{"compound": "Ca₄Sb₃", "space_group": "I-43d, #220", "method": "r2SCAN+rVV10", "PDOS(EF) of calcium 3d orbitals per eV per atom of Ca": 0.31, "PDOS(EF) of antimony 5s orbitals per eV per atom of Sb": 0.006, "PDOS(EF) of antimony 5p orbitals per eV per atom of Sb": 1.25}